Computed values

Q: What does HISS give for a Si dangling bond with three Si back-bonds in the near-interface region of Si(001) covered by Al2O3 (0.5 Å into the Si from interface 2, the lower (001) face of Si against Al2O3, total charge 0, reaction: Si• + HCl → Si-Cl + H) (remark: one path at one site in one model; an end point may not be fully relaxed; not checked against measurements)?
A: The reaction energy from separated reactants to separated products is 0.41 eV.

Task: estimate the HSE06 hybrid DFT result for a C dangling bond (backed by three Si, a C adatom over a second-layer C) near the interface of SiO2 on the polar faces of 4H-SiC (0.5 Å into the amorphous SiO2 from interface 1, the Si face, (0001), of 4H-SiC against SiO2, total charge 0, reaction: C• + HF → C-F + H) (remark: one path at one site in one model; an end point may not be fully relaxed; not checked against measurements).
Answer: reaction energy from separated reactants to separated products 1.19 eV